Simulation summary

formula, system, functional, remark, harmonic wavenumber [cm-1]
clean Si(111)-2×2 with adatoms, "gain peak (mostly the symmetric Si-H stretch of SiH2 bonded to Cl and Si) in the infrared difference spectrum (after less before, reacting groups only, field normal to the surface, 20 cm-1 line width) of the step SiH2Cl2(g) → SiH2Cl* + Cl* (at an adatom and the nearest rest atom (bare Si and bare Si)), 1.5 nm² cell", r2SCAN+rVV10, the product may have lower forms, 2200
α-cristobalite SiO₂(101) surface with 4.9 single silanol groups per nm², "band of the symmetric N-H stretch of NH2 bonded to Hf (one mode per cell) at the reacting site after the step O-HfCl3* + NH3 → O-HfCl2(NH2)* + HCl (earlier: HfCl4 binds at O-H and loses Cl as HCl), 1.6 nm² cell", GGA-PBEsol, such values missed their lab check in r2SCAN+rVV10; the product may have lower forms, 3390